Calculated properties

Compound  Case  Theory  Remark  ΔH‡ (298 K, doublet path, vs. separated reactants) [kJ mol⁻¹]
gas-phase abstraction Ir(EtCp)(chd) + OH → Ir(cyclo[CH2CHCHCHCHCH])(EtCp) + H2O  chd: 1,3-cyclohexadiene  r2SCAN-D4//ωB97X-D3(BJ)  the same calculation in ωB97M-V missed its lab check on activation energies; part of the path wasn't followed, so the barrier may be higher  -69.4